DFT results

SCAN predicts that cubic ZrRh3 (Pm-3m) (lattice parameters set to TiRh3 values) has a D(E) averaged from about 0.2 eV below to about 0.2 eV above EF of 0.695 states/eV per atom and a ⟨vF⟩ of 5.274 10⁵ m/s.

r²SCAN predicts that rhombohedral PtSe (R3m) ((0001) biaxial strain, ε = +3%) has a unit-cell edge length a of 10.90 Å, a c lattice constant of 3.464 Å, a density of 11.49 g/cc, an avg. NN distance rNN of 2.547 Å, a minimum first-shell coordination distance d_min of Se of 2.547 Å and a maximum distance from Se to its first-shell neighbors of 2.661 Å.

vdW-DF3-opt1 predicts that rhombohedral CaZrO3 (R-3) (remark: doubtful) has a directionally averaged hole effective mass (harmonic mean) of 2.490 m₀.

HSE gives trigonal Hf2TaSe2Te4 (P3m1) a calculated band gap Eg of 0.00 eV.

r²SCAN gives YMn2Ge2 (I4/mmm) an atomic volume of 18.3 Å^3/atom.

HSE gives hexagonal TiO (P-62m) ((0001) biaxial strain, ε = +3%) a wavenumber of the lowest-lying optical phonon at the Brillouin zone centre (negative if imaginary) of 254.9 1/cm.

r²SCAN gives Cu2InAlSe4 (I-4) (-0.75% biaxial strain in the (001) plane) an atomic volume of 22.9 Å^3/atom.

revTPSS gives Ca2PdRh (Fm-3m) (on the lattice of Ca2PdAu) (remark: doubtful) a ⟨vF⟩ of 6.698 10⁵ m/s.

LDA+SOC predicts that trigonal Rb6Te2SeS (P3) (remark: doubtful: it includes the strain energy of another functional's geometry) has an enthalpy of formation of -1.01 eV/atom.

WC gives rhombohedral CsTlO2 (R3m) a calculated band gap Eg of 1.05 eV.

CHGNet 0.3.0 (machine-learned potential) gives In2AlN3 (P-3m1) (-1.6% biaxial strain in the (0001) plane) an energy difference ΔE with respect to the unstrained lattice of 5.046 meV per atom and a mean in-plane stress σ∥ (positive = tensile) of -4.515 GPa.

SevenNet-l3i5 (machine-learned potential) predicts that rhombohedral Mg3NbSbO8 (R3m) has an atomic volume of 12.4 Å^3/atom.

HSEsol gives tetragonal Ti2CuPd5 (I4/mmm) a D(E) averaged from about 0.2 eV below to about 0.2 eV above EF of 0.277 states/eV per atom, a spin polarisation in the vicinity of the Fermi level of 79.79 % and a largest on-site spin moment of 0.636 μ_B.

r²SCAN gives orthorhombic La2NiZn (Amm2) ((001) biaxial strain, ε = -1.5%) a D(E) averaged from about 0.2 eV below to about 0.2 eV above EF of 0.902 states/eV per atom, a ⟨vF⟩ of 2.474 10⁵ m/s, an energy difference ΔE with respect to the unstrained lattice of 2.133 meV per atom and a mean in-plane stress σ∥ (positive = tensile) of -0.844 GPa.

LDA gives tetragonal Rb2AsCl5 (I4mm) an electron effective mass m* of 1.02 m₀.

HSE predicts that cubic MgSc2Ga (Fm-3m) has an enthalpy of formation of -0.38 eV/atom.